Calculated properties

Task: estimate the r2SCAN result for orthorhombic platinum beryllium boride PtBe2B2 (space group No. 41).
Answer: volume 8.9 Å³/atom

Task: estimate the r2SCAN result for monoclinic In1 N5 Si3 (space group No. 4).
Answer: theoretical smallest valence-to-conduction band separation at the same k-point 3.49 eV

Task: estimate the r2SCAN+U result for orthorhombic sodium nickel osmium oxide NaNiOsO4 (space group No. 26).
Answer: net magnetic moment μ 0.08 μB/atom

Q: What does r2SCAN+rVV10 give for MoAu5P4 (space group P4/mmm)?
A: The heat of formation is 0.03 eV/atom.

Q: What does r2SCAN give for tetragonal indium titanium tungsten nitride In8Ti7W9N16 (space group No. 129) (without spin polarization)?
A: The crystal density is 9.35 g/cm^3, the atomization energy per atom is 5.86 eV/atom and the density of states at the Fermi level is 0.328 per eV per atom.

Task: estimate the r2SCAN+rVV10 result for PtSe (space group P42/mmc) (no spin).
Answer: heat of formation -0.33 eV/atom

Task: estimate the r2SCAN+U result for monoclinic iron aluminum oxide Fe21Al9O40 (space group No. 5).
Answer: volume 10.3 Å³/atom

Task: estimate the PBEsol+DMFT at 600 K with U = 4 eV and a fixed double counting result for tetragonal Ni-Pd-Cu compound Ni4Pd5Cu (space group No. 83) (u: 4.0, double counting: fixed, bands: pbesol, kelvin: 600).
Answer: minimum of the magnetic-ion character at the VBM and at the CBM (DMFT, 0 if gapless or if the gap is set by a wide band) 0.00 %

Task: estimate the r2SCAN result for the (10-12) surface of Lu2Co3Ru (space group P63/mmc).
Answer: vacuum work function 3.32 eV

Task: estimate the r2SCAN result for tetragonal terbium iron carbide TbFeC (space group No. 131) (remark: 4f moments left out).
Answer: net magnetic moment μ 0.00 μB/atom

Q: What does r2SCAN give for monoclinic calcium metaborate (CaB2O4) (space group No. 14)?
A: The heat of formation is -2.90 eV/atom.
Experiment gives CaB2O4 (orthorhombic, Pbcn) a formation enthalpy of -2031 kJ/mol.

Q: What does r2SCAN give for FeIrGa (space group Imm2)?
A: The magnetisation μ_0M computed with the r²SCAN functional is 0.98 T.

Task: estimate the r2SCAN+rVV10 result for MgAg4Bi2 (space group C2/m) (no spin).
Answer: crystal density 9.32 g/cm^3, atomization energy per atom 2.83 eV/atom and density of states at the Fermi level 0.288 per eV per atom

Q: What does r2SCAN+U give for rhombohedral As1 Ca3 F5 Mn1 (space group No. 166)?
A: The volume is 16.0 Å³/atom.

Q: What does r2SCAN+U give for orthorhombic copper stannate (CuSnO3) (space group No. 73)?
A: The crystal density is 6.60 g/cm^3 and the decomposition energy (negative if stable) is 63 meV atom⁻¹.

Task: estimate the r2SCAN+U result for monoclinic chromium titanium oxide Cr3Ti5O16 (space group No. 8).
Answer: volume 10.1 Å³/atom